DFT results

According to SevenNet-l3i5 (machine-learned potential), triclinic NaInAs in P-1 has a shear modulus (Hill average) of 9.29 GPa, a Young's modulus (Hill average) of 24.60 GPa, a Poisson's ratio (Hill average) of 0.323, a longitudinal speed of sound in a polycrystal of 2.926 km/s, a transverse speed of sound in a polycrystal of 1.495 km/s and an elastic Debye temperature of 163.6 K.
At the MACE-MPA-0 (machine-learned potential) level, trigonal VHfNbC₃ in P3m1 shows a shear modulus (Hill average) of 175.8 GPa, a Young's modulus (Hill average) of 438.5 GPa, an elastic constant C11 of 514.0 GPa, an elastic constant C12 of 160.8 GPa, an elastic constant C13 of 193.9 GPa and an elastic constant C33 of 474.1 GPa.
At the r²SCAN level, PbCdSn2Se4 in Pmmm shows a shear modulus (Hill average) of 27.68 GPa, a Young's modulus (Hill average) of 71.24 GPa, a Poisson's ratio (Hill average) of 0.287, a longitudinal speed of sound in a polycrystal of 3.696 km/s, a transverse speed of sound in a polycrystal of 2.020 km/s and an elastic Debye temperature of 224.4 K.
According to PET-OMat-S (machine-learned potential), hexagonal Y₂PTe in P6₃/mmc has a shear modulus (Hill average) of 45.36 GPa, a Young's modulus (Hill average) of 112.2 GPa, an elastic constant C11 of 117.8 GPa, an elastic constant C12 of 37.89 GPa, an elastic constant C13 of 50.48 GPa and an elastic constant C33 of 127.9 GPa.
According to SevenNet-0+D3(BJ) (machine-learned potential), monoclinic K₂SrZn₂Se₃S in Cm has a shear modulus (Hill average) of 11.78 GPa, a Young's modulus (Hill average) of 30.55 GPa, a highest zone-centre vibration of the computed cell of 222.7 cm⁻¹, a Poisson's ratio (Hill average) of 0.297, a longitudinal speed of sound in a polycrystal of 3.231 km/s and a transverse speed of sound in a polycrystal of 1.735 km/s.
According to MACE-MPA-0+D3(BJ) (machine-learned potential), hexagonal Al₃As₂Sb in P6₃mc has a shear modulus (Hill average) of 31.30 GPa, a Young's modulus (Hill average) of 82.85 GPa, an elastic constant C11 of 116.8 GPa, an elastic constant C12 of 57.84 GPa, an elastic constant C13 of 52.51 GPa and an elastic constant C33 of 147.7 GPa.
At the PET-OMat-S (machine-learned potential) level, cubic ScPdNi₄ in F-43m shows a shear modulus (Hill average) of 76.82 GPa, a Young's modulus (Hill average) of 198.4 GPa, an elastic constant C11 of 249.4 GPa, an elastic constant C12 of 113.2 GPa, an elastic constant C44 of 83.23 GPa and a Poisson's ratio (Hill average) of 0.291.
According to SevenNet-0 (machine-learned potential), Ba3Sr3La2In8 in I4/mmm has a shear modulus (Hill average) of 9.07 GPa, a Young's modulus (Hill average) of 24.57 GPa, a highest zone-centre vibration of the computed cell of 84.96 cm⁻¹, a Poisson's ratio (Hill average) of 0.354, a longitudinal speed of sound in a polycrystal of 2.682 km/s and a transverse speed of sound in a polycrystal of 1.275 km/s.